Calculated properties

a shorted capacitor of wurtzite Al0.75Y0.25N (0001) between Hf-ended HfN(111) electrodes, 8 cation planes thick, ordered alloy with zigzag chains of the rarer cation, rock-salt HfN strained to fit the film, abrupt single-domain model, at the interface that the polarization points away from
functional: r²SCAN+rVV10
remark: not checked against measurements
interfacial separation (outermost film cations to first electrode plane): 2.66 Å
corrugation of the electrode plane nearest the film: 0.07 Å
total Bader charge in the interface-side half of the electrode slab: 4.50 e/nm²
mean Bader charge on the outermost nitrogen atoms of the film: -2.16 e
maximum height of the film's N atoms above its outermost cation plane: 0.65 Å

a-SiO$_{2}$ on a-InGaZnO$_{4}$ (model 2), added F atom (bonded to 1 Si at 1.64 Å and 1 In at 2.30 Å with an angle of 130°; 0.5 Å into the amorphous SiO2 from the interface) at an O vacancy with added F (charge +1; 0.5 Å into the amorphous SiO2 from the interface) in a stack
functional: PBEsol ΔSCF on HSE06 geometries
remark: atoms' shifts narrowly missed their lab check; one small model of the interface; includes a wider rearrangement of the stack
XPS binding energy of F 1s from the valence-band edge of amorphous InGaZnO$_{4}$, with single-line calibration to experiment: 686.19 eV

O/Cu(111) at a coverage of 9.1 atoms/nm², recoil ejection of O from the surface, momentum imparted along the outward normal to O lying 1.45 Å below the uppermost atom and held to the surface by 4 O-Cu bonds, 0.66 nm² surface cell at 0 K
functional: r²SCAN+rVV10 on r²SCAN geometries
remark: the same calculation in r2SCAN missed its lab check on differences between elements' cohesive energies
energy to remove a neutral O atom to infinity without relaxation: 6.08 eV

low quartz (SiO$_{2}$), complex of Zr replacing Si and Sn replacing Si, charge +1, spin 1/2, about C1 symmetry, nucleus: O with 1 Si at 1.62 Å and 1 Zr at 1.93 Å, 2.57 Å from the atom with the most spin
functional: HSE06 hybrid DFT
p contribution to the site's PAW-sphere spin magnetisation: 0.034 electrons

amorphous indium-gallium oxide (1:1 In:Ga), O atom (bonded to 2 In and 1 Ga; 3.10 Å from the defect) at an O vacancy (charge +2; the missing O was bonded to 3 Ga; nearest metals Ga at 2.0 Å, Ga at 2.2 Å, Ga at 2.3 Å, Ga at 3.2 Å and In at 3.5 Å)
functional: r2SCAN meta-GGA
remark: not checked against measurements; a learned potential made the glass; without the cell's charged background, about 0.2 eV higher per unit of positive charge; with the core hole its sign may differ
initial-state O 1s binding energy relative to the average for oxygen in the defect-free film: -0.15 eV
initial-state O 1s core-level binding energy shift relative to the same atom in the defect-free structure: -0.09 eV

bare monoclinic-phase HfO$_{2}$ (001) substrate, Si atom (bonded to 2 N and 2 C) of intact adsorbed SiMe2(NMe2)2, surface coverage 0.95 nm⁻²
functional: r²SCAN on r²SCAN+rVV10 geometries
remark: the surface is metastable, as it has a lower form; a bond of the surface opens
Bader atomic charge q(Si) in the electronic ground state: 2.92 e
Bader charge of Si with the core hole (hole charge included): 2.36 e
gain in QTAIM electron population of the adsorbate due to the core hole (exaggerates the charge transfer): 0.11

amorphous Ga-Zn oxide (Ga:Zn = 1:5), O atom (of those within 4 Å) whose 1s level changes most at an O vacancy (charge 0)
functional: r²SCAN ΔSCF
remark: not checked against measurements; a learned potential made the glass; some sites include a lasting rearrangement of the glass
O 1s BE shift vs. the defect-free film's O mean (average of the 3 sites with 3 Zn as bonded neighbors): -0.63 eV
O 1s BE shift vs. the defect-free film's O mean (average of the 9 sites with 4 Zn as bonded neighbors): -0.18 eV

amorphous In-Ga-Zn oxide (In:Ga:Zn = 2:1:3), Zn atom (bonded to 4 O; 3.98 Å from the defect) at an O vacancy holding two H (charge +2; as one H on metal and a hydroxyl; the missing O was bonded to 3 In and 1 Zn; nearest metals In at 2.1 Å, In at 2.1 Å, Zn at 2.5 Å, In at 2.6 Å and Zn at 3.2 Å)
functional: r2SCAN meta-GGA
remark: such values missed their lab check; a learned potential made the glass; the sign means little, as η is near 1
⁶⁷Zn quadrupole coupling C_Q (eQV_zz/h): 12.6 MHz
EFG asymmetry parameter η: 0.97

complex of one oxygen vacancy and 2 hydrogen atoms near the interface of amorphous Al$_{2}$O$_{3}$ with the β-Ga$_{2}$O$_{3}$($\bar{2}$01) substrate, 3.3 Å into β-Ga$_{2}$O$_{3}$ from interface 1
functional: r2SCAN meta-GGA
remark: one site in one model; the passivant doesn't stay bonded at the defect; not checked against measurements
binding energy (positive if bound) relative to 2 free H atoms (Fermi level at the VBM of β-Ga2O3): 7.64 eV

TiN(111) with a complete NH monolayer at the would-be N positions, C atom (in CO2; bonded to 2 O, and to N of the surface) of reacted CO2 (turned into CHNO2 (with NH from the slab, on Ti)), surface coverage 1.08 nm⁻²
functional: r²SCAN ΔSCF on r²SCAN+rVV10 geometries
remark: its lab check passed, but had no case like this; an idealized termination; other products may be lower
binding energy of the C 1s photoemission line (zero at the Fermi level, calibrated using one measured line): 288.03 eV

centrosymmetric orthorhombic Pbcn HfO$_{2}$ with O vacancies, not charge-compensated, on 3.12% of the O sites, lattice-matched to the (001) plane of the polar phase at -2% biaxial strain, in its own lowest-energy orientation, Hf$_{32}$O$_{62}$ supercell
functional: r²SCAN+rVV10
remark: not checked against measurements
energy relative to the polar o-phase (Pca2_1) film: 56.2 meV per formula unit

gas-phase protolysis Ti(N(CH3)2)3Cp + HI → Ti(N(CH3)2)2CpI + HN(CH3)2
functional: ωB97X-D3(BJ)
bond length r(Ti–N) (reactant 1, reacting bond): 1.91 Å
MBO of the reacting Ti–N bond in reactant 1: 1.00
q(Ti) (Hirshfeld, reactant 1): 0.44 e
reacting H-I bond distance in reactant 2: 1.61 Å
Mayer bond order of the reacting H-I bond in the second reactant: 0.99

InAs (F-43m), in compression along [100], other stresses relaxed
functional: r2SCAN meta-GGA
(V − V$_{0}$)/V$_{0}$ at 0.8% strain in compression: -0.2 %
(V − V$_{0}$)/V$_{0}$ at 2% strain in compression: -0.6 %
(V − V$_{0}$)/V$_{0}$ at 4% strain in compression: -1.1 %
(V − V$_{0}$)/V$_{0}$ at 6% strain in compression: -1.7 %
(V − V$_{0}$)/V$_{0}$ at 8% strain in compression: -2.2 %
(V − V$_{0}$)/V$_{0}$ at 10% strain in compression: -2.8 %

a-InGaZnO$_{4}$ (low density, 5.24 g/cc), O atom (neighbours Ga at 1.84 Å (which has 4 O), Zn at 2.05 Å (5 O), In at 2.07 Å (3 O); 3.35 Å from the defect) at an O vacancy with one H 2.5 Å away (charge 0; as H on metal; the missing O was bonded to 1 In, 1 Ga and 1 Zn; the metals nearest to the vacant site are In at 2.0 Å, Zn at 2.2 Å, In at 2.6 Å, Ga at 3.1 Å and Zn at 3.1 Å)
functional: HSE06 on r²SCAN geometries
remark: not checked against measurements; a learned potential made the glass; this form is never the stable one in HSE06
contact hyperfine parameter for O-17: -36.6 MHz
¹⁷O hyperfine coupling A$_{xx}$ (smallest-magnitude principal value): -27.5 MHz
intermediate-magnitude principal value of the ¹⁷O hyperfine tensor: -27.8 MHz
¹⁷O hyperfine coupling A$_{zz}$ (largest-magnitude principal value): -54.4 MHz

HCOOH(ads) → HCOO(ads) + H(ads) on chd-precovered (1.9 nm⁻²) Ru(0001), 1.59 nm² cell, chd: 1,3-cyclohexadiene
functional: rev-vdW-DF2
remark: not checked against measurements
energy of reaction with all species adsorbed separately: -1.19 eV

single Fe adatom at a densely packed step edge of Ir(100)
functional: transition-state theory on RPBE with r²SCAN+rVV10's prefactor
remark: the same calculation in r2SCAN+rVV10 missed its lab check on barriers
hop frequency per pathway along the bottom of the step at 25 °C: 2.6 s⁻¹
hop frequency per pathway along the bottom of the step at 100 °C: 810 s⁻¹
hop frequency per pathway along the bottom of the step at 250 °C: 560000 s⁻¹
hop frequency per pathway along the bottom of the step at 400 °C: 2.1e+07 s⁻¹

amorphous indium-zinc oxide (1:2 In:Zn), Zn atom (bonded to 5 O; 3.59 Å from the defect) at an O vacancy with one H 4.2 Å away (charge -1; as H on metal; the missing O was bonded to 2 In and 2 Zn; the metals nearest to the vacant site are In at 1.6 Å, Zn at 2.0 Å, Zn at 2.5 Å, In at 3.1 Å and Zn at 3.3 Å)
functional: LAK on r²SCAN geometries
remark: such values missed their lab check; a learned potential made the glass; it may ionize in a larger cell; metals trap two of the electrons, and in HSE06 such forms are almost never as stable as charge +1
⁶⁷Zn quadrupole coupling C_Q (eQV_zz/h): -17.1 MHz

gas-phase reaction SiCl3(O2CH) → SiCl3 + O2CH
functional: a collision-limit estimate on CCSD(T)//PBE0-D3(BJ)
remark: not checked against measurements; a large T1 diagnostic; the program warned about an electronic state
common logarithm of an upper bound on the high-pressure-limit rate constant in s⁻¹ at 200 °C: -35.6
common logarithm of an upper bound on the high-pressure-limit rate constant in s⁻¹ at 300 °C: -26.0
common logarithm of an upper bound on the high-pressure-limit rate constant in s⁻¹ at 400 °C: -19.3

diamond-cubic Ge, complex of N on a lattice site and C on a lattice site, net magnetization 0 μB (q = -1), 1 μB (q = -2), metastable geometry for q = -1
functional: DD-r²SCAN + one-dimensional multiphonon theory with HSE06 coupling
remark: it has rearranged away from the named sites; one charge is never the lowest (negative U); depends on the cell's size; from an extrapolated curve; other routes probably dominate; such values missed their lab check badly, and real capture can be far faster
direct nonradiative multiphonon electron capture cross section at T = 300 K, initial charge state -1: 1.7e-18 cm²

near-interfacial nitrogen vacancy in the Al$_{2}$O$_{3}$/Al$_{0.25}$Ga$_{0.75}$N(0001) system, depth 0.9 Å in Al$_{0.25}$Ga$_{0.75}$N, interface 2 = N-polar (000$\bar{1}$) Al$_{0.25}$Ga$_{0.75}$N meeting Al$_{2}$O$_{3}$, 1 Al + 3 Ga nearest neighbours
functional: HSE06 hybrid DFT
remark: one site in one model; shallow levels aren't counted; the defect moves or rebonds away from this site; includes a wider rearrangement of the stack
equilibrium charge state with E$_{F}$ = E$_{VBM}$ of Al$_{0.25}$Ga$_{0.75}$N: 3 e
stable charge q at the Al$_{0.25}$Ga$_{0.75}$N conduction-band edge Fermi level position: 0.00 e

wurtzite GaN, complex of a Ga self-interstitial and In replacing Ga, lowest-energy structure taken separately for each charge
functional: r2SCAN meta-GGA
remark: not checked against measurements
(+/3+) charge transition level above the VBM: 1.47 eV
∂(ε(+3/+1) − E$_{VBM}$)/∂P: 12 meV/GPa
pressure coefficient of the energy separation from the (+3/+1) level up to the CBM: 24 meV/GPa

amorphous 2:1:1 indium-gallium-zinc oxide, In atom (bonded to 6 O at 2.09 to 2.39 Å), quenched structure 8, no defects
functional: HSE06 on r²SCAN geometries
remark: such values missed their lab check, which had only other elements; a learned potential made the glass
¹¹⁵In quadrupolar coupling constant C_Q: -228 MHz

4H-SiC, complex of O at an interstitial site and Sc replacing Si, 4H polytype, charge +1, C1 but nearly Cs symmetry, atom: the defect's O, with 1 C, 1 Si and 1 Sc as neighbours
functional: r2SCAN meta-GGA
remark: the ground state's spin is unsure
highest local vibrational mode (LVM) frequency with only this atom allowed to move: 912 cm⁻¹
Einstein wavenumber along the intermediate principal axis (all other atoms fixed): 600 cm⁻¹
lowest vibrational wavenumber from the single-atom partial Hessian (all other atoms frozen): 273 cm⁻¹

β-Si3N4(0001) with 6.0 NH2 and 6.0 NH per nm², band of the free N-H stretch of hydrogen-bonded NH2 bonded to Hf and Si (one mode per cell) at the reacting site before the step N-HfCl(NH2)2* + NH3 → N-Hf(NH2)3* + HCl (earlier: HfCl4 binds at N-H and loses Cl as HCl, then NH3 replaces the grafted group's Cl with NH2, releasing HCl (twice)), 1.5 nm² cell
functional: r²SCAN+rVV10
remark: not checked against measurements
IR intensity per cell from the dynamic dipole normal to the surface: 6.8 km/mol